Crystal; Symmetry; Method; Wire-grid polarizer extinction ratio at 365 nm [dB]; WGP transmittance at 365 nm [%]
LiNb2O5; P1; Meep, on r2SCAN with the gap of HSE06; 3.1; 88
copper titanium selenide (CuTi4Se8); F-43m, cubic; Meep, on r2SCAN+rVV10; 21.1; 69
titanium vanadium oxide (TiV2O7); Pa-3, cubic; Meep, on r2SCAN+U with the gap of HSE06; 0.6; 96
Ti5FeSb2; I4/mcm; Meep, on r2SCAN; 30.3; 65
Ag2ZrAl intermetallic; Fm-3m, cubic; Meep, on r2SCAN; 34.7; 64
SrPd3Bi2 intermetallic; C2/m, monoclinic; Meep, on r2SCAN+rVV10; 23.8; 65
ZrNb2C2; Immm; Meep, on r2SCAN; 27.4; 65
Ba3Pd4Tl4; Immm; Meep, on r2SCAN; 22.8; 66